First-principles data

* indium gallium oxide (amorphous, 2 In per 1 Ga), O atom (neighbours Ga at 1.97 Å (which has 5 O), Ga at 1.99 Å (4 O), In at 2.20 Å (5 O), In at 2.48 Å (5 O), In at 2.55 Å (6 O); 2.31 Å from the defect) at an O vacancy with one H 2.7 Å away (charge 0; as H on metal; the missing O was bonded to 2 In and 2 Ga; the metals nearest to the vacant site are In at 1.9 Å, Ga at 2.1 Å, In at 2.2 Å, Ga at 2.5 Å and Ga at 3.6 Å): DFT (r2SCAN) (remark: a learned potential made the glass; this form is never the stable one in HSE06) s-orbital spin population in the atom's PAW sphere 0.006 electrons, p-orbital spin population in the atom's PAW sphere 0.082 electrons
* La$_2$O$_3$ (amorphous), reaction La-O + HBr → La-Br + H-O of one molecule with one La-O bond, one representative scissile bond (2.48 Å), attacked La centre bound to 7 O, leaving-group O bound to 4 La at 93°, 98° and 103° to the scissile bond: PBE0-D3(BJ) on r²SCAN+rVV10 geometries (remark: the same calculation in r2SCAN+rVV10 missed its lab check on reaction energies; a learned potential made the glass; other bonds change too; the search is unsure in glasses with a metal; the molecule falls apart with no barrier; the attacked bond doesn't fully break; includes a lasting rearrangement of the glass) ΔE$_r$ with respect to the isolated gas molecule and the empty glass host (exothermic if < 0) -1.44 eV
* Ge solute at the CSL-matched Mo(110)‖Ru(0001) interface, one solute per 1.05 nm² of interface, lattice-matched at 15:16 surface cells with a 24.7° twist, mismatch strain of 3% and 0.9% taken up by Ru: DFT (r2SCAN) (remark: not checked against measurements; an idealized interface, with no sites tried inside the Ru) surface segregation energy, substitutional solute in bulk Mo to the Mo fracture surface, negative if bound -1.66 eV
* Cu at the Σ7 (321)[-111] symmetric tilt grain boundary in fcc Ir, 1.21 solute atoms per nm²: DFT-PBEsol (remark: the same calculation in r2SCAN missed its lab check) ΔE$_{seg}$ of the lowest-energy segregation site vs. the most stable bulk Ir site (negative = favourable) -0.15 eV
* clean (10$\bar{1}$0) surface of β-Si$_3$N$_4$, surface N atom (bonded to 2 Si, and to Si of the adsorbate; level with the adsorbate-free surface's top heavy atom; one of 2 alike) beside reacted SiCl4 (split into Cl2Si (on N) and 2 × Cl (on Si)), at a coverage of 0.76/nm²: r²SCAN ΔSCF on r²SCAN+rVV10 geometries (remark: its lab check passed, but had no case like this; other products may be lower) BE(N 1s) relative to E$_{vac}$ of the surface prior to adsorption (single-line experimental calibration) 403.45 eV, XPS chemical shift of N 1s from the substrate component -0.07 eV, N 1s BE shift from the substrate line (initial-state part only) -0.14 eV, final-state contribution to the N 1s core-level shift relative to the substrate peak 0.07 eV
* amorphous phase of In-Ga-Zn-O with 1:3:2 cation stoichiometry, O atom (bonded to 2 Ga and 1 Zn; 3.57 Å from the defect) at interstitial H (charge -1; as a hydroxyl; nearest metals Ga at 2.4 Å, Zn at 2.4 Å, In at 2.7 Å, Ga at 3.0 Å and Ga at 3.0 Å): DFT (r2SCAN) (remark: such values missed their lab check; a learned potential made the glass; metals trap two of the electrons, and in HSE06 such forms are almost never as stable as charge +1) electric quadrupole coupling constant C_Q of the O-17 nucleus 4.63 MHz, quadrupolar asymmetry 0.71
* acetic acid-induced Ga–As scission in Ga(OH)$_2$(H$_2$O)-AsH$_2$ (a cluster mimicking GaAs) in aqueous medium, 3 added explicit waters, c(etchant) = 1 mol/L, via initial addition of the new group to the metal: ωB97M-V/C-PCM//B3LYP-D4 (remark: this method missed its lab check; the metal has fewer neighbors than in many solids, so may react far more easily than its film; the metal may hold too few waters; ωB97M-V's barriers on metals are below measured ones) ΔG‡(25 °C, largest rise from reactants or any earlier minimum) 87.8 kJ mol⁻¹, lg(k/s⁻¹) per bond from Eyring theory at 25 °C and c(etchant) = 1 mol/L -2.6
* hexagonal BN, C replacing N paired with Be replacing B, at the measured lattice, charge +1, spin 1/2, about Cs symmetry, nucleus: B with 2 N at 1.43 to 1.44 Å and 1 C at 1.53 Å, 2.94 Å from the atom with the most spin, mean of 2 alike: r²SCAN on HSE06 geometries (remark: in a test radical the isotropic part was over 25% off the all-electron value) ¹¹B Fermi contact term A$_{iso}$ 11.7 MHz, ¹¹B anisotropic hyperfine constant b (A∥ = a + 2b) -1.77 MHz
* B in an interstitial site at the coincidence boundary between WSi$_2$(110) (tetragonal) and SiC(111) (3C polytype, Si-terminated), area per solute 0.71 nm², supercell with 4:9 surface cells, rotation angle 0.2°, in-plane strains in SiC of -1.7% and -2.5%: DFT (r2SCAN) (remark: not checked against measurements; an idealized interface, with no sites tried inside the SiC) segregation energy of the most favorable segregation site, with respect to an interstitial site in bulk WSi$_2$ (negative for binding) -2.25 eV
* gaseous MoCl3(NCMe)2, name: bis(acetonitrile)trichloromolybdenum: G0W0@ωB97X-D3(BJ)//ωB97X-D3(BJ) (remark: not checked against measurements) binding energy of occupied level 19 counted down from the HOMO, degenerate levels counted once 22.8 eV, binding energy of occupied level 20 counted down from the HOMO, degenerate levels counted once 23.1 eV, binding energy of occupied level 21 counted down from the HOMO, degenerate levels counted once 25.8 eV, binding energy of occupied level 22 counted down from the HOMO, degenerate levels counted once 29.9 eV
* Ta (No. 136), interstitial Mn diffusion: optB86b-vdW on r²SCAN geometries (remark: the same calculation in r2SCAN missed its lab check) highest transition-state energy, with the substitutional dopant as the zero of energy 2.93 eV
* OH-terminated α-cristobalite SiO$_2$(101) with 4.9 single Si-OH groups per nm², gain peak (mostly the O-H stretch of OH bonded to Si) in the infrared difference spectrum (after less before, reacting groups only, field normal to the surface, 20 cm-1 line width) of the step Ga-O-H* + HfCl4 → Ga-O-HfCl3* + HCl (earlier: GaMe3 binds at O-H and loses Me as CH4, then H2O replaces the grafted group's Me with OH, releasing CH4 (twice)), cell covering 1.6 square nanometres: r²SCAN+rVV10 (remark: such values missed their lab check in r2SCAN+rVV10; the product may have lower forms) harmonic vibrational frequency 3819 cm-1
* Al (No. 225), randomly distributed Ta_Al substitutional defects, mean over directions with stationary atoms, 5.8 defects for every 100 sites of the host lattice: PBEsol + Kubo-Greenwood ρ$_{res}$ 39.2 uOhm cm, residual electrical resistivity normalized by defect concentration 6.8 μΩ cm per % of sites
* Pd$_2$Si (No. 189), Cu replacing Si, lowest-energy inequivalent site: PBEsol on r²SCAN geometries (remark: not checked against measurements) defect formation energy of dissolved Cu, chemical potentials fixed by bulk Cu and bulk Si 2.04 eV
* surface reaction Si$_3$H$_8$_ad → SiH$_3$SiHSiH$_3$_ad + H_ad on Si-terminated TaSi$_2$(10$\bar{1}$2) in the presence of 7.9 coadsorbed Br per nm², 1.53 nm² of surface per periodic cell: r²SCAN+rVV10//rev-vdW-DF2 (remark: the same calculation in rev-vdW-DF2 missed its lab check on clean surfaces' barriers; the layer has a lower arrangement that the search missed; the surface itself rearranges; the layer rearranges into a higher form than its reference, and a lower one may exist; may include a further rebuilding of the surface; only an estimate, as no saddle converged) energy of the activated complex relative to the reactant in the gas phase 1.38 eV
* Ti_i in amorphous HfSiO$_4$, charge: 0, configurational average over supercells: DD-PBE0 on r²SCAN geometries (remark: not checked against measurements; a learned potential made the glass; charge or spin leaves the guest in some cells) E$_m$ (10 Å, from lowest-energy site) 2.27 eV
* atomic Al adsorbed on Al/Rh-terminated RhAl(110) precovered with 5.9 Al(CH3) per nm², 1.01 nm² of surface per periodic cell: rev-vdW-DF2 net atoms-in-molecules (AIM) charge of the adsorbate 0.58 e, work function change upon adsorption, ΔΦ 0.14 eV, highest-frequency harmonic mode of the adsorbate 267 cm-1
* polar orthorhombic (Pca21) HfO2 with S on 1.56% of the anion sites, stress-free, Hf32O63S cell: DFT (r2SCAN) (remark: not checked against measurements) cell length a 5.264 Å, b-axis lattice parameter 5.049 Å, c-axis lattice parameter 5.068 Å
* zinc-blende GaP (F-43m), Sr on Ga's site: r²SCAN with HSE06 band edges (remark: this method missed its lab check on levels) zero-phonon line for electron capture in charge state 0 1.45 eV, reorganization energy for electron capture by the q = 0 defect 0.33 eV, average phonon energy ⟨ħω⟩ for electron trapping at a defect of charge 0 28 meV, classical nonradiative multiphonon (NMP) barrier for electron capture in charge state 0 0.97 eV, spectral width of the emission at room temperature (e⁻ capture, initial q = 0) 0.32 eV
* H/Ge(100)-(2×1) (1 H on each dimer atom), ordered monolayer of the alkene C14H25F3 (Ge-H* + R-CH=CH2 → Ge-CH2CH2R*, R = 12,12,12-trifluorododecyl), molecules packed at 3.13 per nm², 2 to a cell: rev-vdW-DF2 (remark: this kind of calculation missed its lab check; such changes were mostly too negative) vacuum level shift ΔE$_{vac}$ on coating, excluding band bending 0.37 eV
* SiH$_3$Cl(ads) → SiH$_3$(ads) + Cl(ads) over Cp-precovered (1.9 per nm²) Ni/Si-terminated NiSi(111), 1.54 nm² of surface per periodic cell: rev-vdW-DF2 (remark: this method missed its lab check on clean surfaces' barriers; an adsorbed state may be short-lived) E$_{TS}$ − E$_{IS}$, with the adsorbed reactant as initial state 0.16 eV
* gaseous VEt4⁺, triplet, rearranged, cation of: tetraethylvanadium: ωB97X-D3(BJ) Hirshfeld charge on V 0.33 e, spin population (Hirshfeld) of the vanadium atom 1.91
* wurtzite AlN alloyed with Mg and Ge at 8.33% and 8.33% of the cation sites, respectively, fully relaxed, one Al$_{40}$Mg$_4$Ge$_4$N$_{48}$ SQS, uniform switching through the layered hexagonal (P6_3/mmc) structure: DFT (r2SCAN) (remark: the same calculation in r2SCAN+rVV10 missed its lab check; real films switch at far lower fields) forward intrinsic coercive field (maximum-slope estimate from the switching path) 31.8 MV/cm, intrinsic coercive field from the maximum slope of the switching path, backward 31.5 MV/cm
* F/AlN(0001) at θ = 0.75 F per surface Al, C atom (bonded to 3 H and C; C-C 1.48 Å) of intact adsorbed acetylacetone (enol), at a coverage of 1.00/nm²: HSE06 ΔSCF on r²SCAN+rVV10 geometries (remark: not checked against measurements; the slab has an unscreened polarization field; a bond of the surface opens) E$_B$(C 1s) − E$_B$(C 1s of C bonded to 3 H and C in gaseous Hacac, 1.49 Å from its heavy neighbor) 0.06 eV